[r²SCAN+D3(BJ)+SOC] rhombohedral Sb₃Se₂ in #166, neutral interstitial Sb, cell size N_atoms = 35: density of states within about 0.4 eV of the Fermi level = 0.348 states/eV per atom
[optB88-vdW] Nb3Ir in Pm-3n: density of states within about 0.4 eV of the Fermi level = 0.808 states/eV per atom
[optB88-vdW] monoclinic Zr₃TaSe₈ in #12: density of states within about 0.4 eV of the Fermi level = 0.326 states/eV per atom
[r²SCAN+SOC] orthorhombic ordered Sn₀.₃Ge₀.₇ in #44: density of states within about 0.4 eV of the Fermi level = 0.066 states/eV per atom
[vdW-DF-C09] FePd7 in Fm-3m: density of states within about 0.4 eV of the Fermi level = 1.289 states/eV per atom, spin polarisation near the Fermi level = -28.42 %, largest spin moment on one atom = 3.414 μB
[DFT (r2SCAN)] monoclinic Pd₄AgO₈ in #12, F atom occupying an O lattice site (site 2 of 3), sublattice concentration 1/16: density of states within about 0.4 eV of the Fermi level = 0.389 states/eV per atom
[DFT (r2SCAN)] tetragonal BaCaMgAu₂ in #119, neutral Ca vacancy, cell size N_atoms = 25: density of states within about 0.4 eV of the Fermi level = 0.572 states/eV per atom
[DFT (LDA)] trigonal Ti₈Si₂C₃N₃ in #164, Zr atom occupying a Ti lattice site (next to 6 N), 12.5% Zr substitution: density of states within about 0.4 eV of the Fermi level = 0.318 states/eV per atom
[DFT (r2SCAN)] Sr2AuCu3Sn4 in P-4m2, neutral Sn vacancy (site 1 of 3), 30-atom cell: density of states within about 0.4 eV of the Fermi level = 0.404 states/eV per atom
[rVV10] monoclinic TiZr₂TaSe₈ in #12, neutral Se vacancy (site 3 of 4), cell size N_atoms = 24: density of states within about 0.4 eV of the Fermi level = 0.417 states/eV per atom
[HSEsol] hexagonal Ti₂Sn in #194: density of states within about 0.4 eV of the Fermi level = 0.447 states/eV per atom
[OFR2] trigonal Ru₂Co₅Ni₃ in #156: density of states within about 0.4 eV of the Fermi level = 1.142 states/eV per atom, spin polarisation near the Fermi level = -34.19 %, largest spin moment on one atom = 1.780 μB
[DFT (r2SCAN)] triclinic Hf₄TaSSe₉ in #1, neutral Hf vacancy (site 2 of 4), cell size N_atoms = 30 (remark: doubtful: the cell, or its vacuum, may be too small for this result): density of states within about 0.4 eV of the Fermi level = 0.105 states/eV per atom
[BEEF-vdW] triclinic In₄Ga₃Te₆Se in #2, neutral Te antisite on the Ga site (site 1 of 2), cell size N_atoms = 28: density of states within about 0.4 eV of the Fermi level = 0.439 states/eV per atom
[DFT (PBEsol)] cubic Nb₃Rh in #225, neutral Nb antisite on the Rh site, cell size N_atoms = 32: density of states within about 0.4 eV of the Fermi level = 0.723 states/eV per atom
[hybrid DFT (HSE06)] orthorhombic CoAg₂Cu in #25 (remark: doubtful: the cells may be in different spin or electronic states, so their differences needn't come from the stated change): density of states within about 0.4 eV of the Fermi level = 0.281 states/eV per atom, spin polarisation near the Fermi level = -15.62 %
[r²SCAN+rVV10] tetragonal FeNi₅P in #123, Ru atom occupying a Fe lattice site, sublattice concentration 1/4: density of states within about 0.4 eV of the Fermi level = 0.578 states/eV per atom, spin polarisation near the Fermi level = -22.54 %, net spin moment of the cell = 19.31 μB, largest spin moment on one atom = 3.403 μB
[r²SCAN+rVV10] TiCu2Al in P2/m, neutral Cu vacancy (next to 4 Al, 6 Cu and 2 Ti), 36-atom cell: density of states within about 0.4 eV of the Fermi level = 0.741 states/eV per atom
[DFT (r2SCAN)] monoclinic CdGeAs₂ in #8: density of states within about 0.4 eV of the Fermi level = 0.253 states/eV per atom
[DFT (PBEsol)] orthorhombic Lu₂Pt in #62: density of states within about 0.4 eV of the Fermi level = 0.837 states/eV per atom
[vdW-DF3-opt2] hexagonal Y₄ZnN₃ in #194: density of states within about 0.4 eV of the Fermi level = 0.438 states/eV per atom
[hybrid DFT (HSE06)] tetragonal MnFe₂Pt₂Ni₅ in #99, Ga atom occupying a Ni lattice site (site 5 of 5), 20% Ga substitution (remark: doubtful: the cell isn't fully relaxed): density of states within about 0.4 eV of the Fermi level = 0.335 states/eV per atom, spin polarisation near the Fermi level = -29.35 %, net spin moment of the cell = 13.93 μB, largest spin moment on one atom = 4.178 μB
[hybrid DFT (HSE06)] tetragonal MoRh₃Al₂ in #123: density of states within about 0.4 eV of the Fermi level = 0.242 states/eV per atom
[DFT (PBEsol)] cubic NiZnAs in #216, In atom occupying a Zn lattice site, sublattice concentration 1/8: density of states within about 0.4 eV of the Fermi level = 0.385 states/eV per atom
[r²SCAN+D3(BJ)-ATM] V3Al2C in P4132: density of states within about 0.4 eV of the Fermi level = 0.485 states/eV per atom
[r²SCAN+SOC] La2IrAgZn in P-1, neutral Ag-on-Ir antisite, 30-atom cell: density of states within about 0.4 eV of the Fermi level = 0.694 states/eV per atom
[TM] tetragonal Ag₁₂InSn₃ in #123: density of states within about 0.4 eV of the Fermi level = 0.328 states/eV per atom
[DFT (PBEsol)] orthorhombic Ca₂Ag₅Zn₅ in #47: density of states within about 0.4 eV of the Fermi level = 0.428 states/eV per atom
[vdW-DF2] orthorhombic La₂Pd₃TiSn₄ in #21, Bi atom occupying a Sn lattice site (site 2 of 3), sublattice concentration 1/12: density of states within about 0.4 eV of the Fermi level = 0.606 states/eV per atom
[DFT (r2SCAN)] monoclinic RuO₂ in #12, F atom occupying an O lattice site (site 1 of 3), sublattice concentration 1/24: density of states within about 0.4 eV of the Fermi level = 0.600 states/eV per atom
[r²SCAN+D3(BJ)-ATM+SOC] Ti2MoSb in P4/mmm: density of states within about 0.4 eV of the Fermi level = 0.652 states/eV per atom
[vdW-DF-cx] rhombohedral LaCr₆S₈ in #148, P atom occupying a S lattice site (3-fold site), sublattice concentration 1/16: density of states within about 0.4 eV of the Fermi level = 0.425 states/eV per atom